DFT results

Calculations on rock-salt CaO with 8 Sr for Ca in 16 formula units (one quasi-random cell, stress-free) with LDA (remark: not checked against measurements) yield an E − E(0.5 rock-salt CaO + 0.5 rock-salt SrO) of 73.5 meV per formula unit.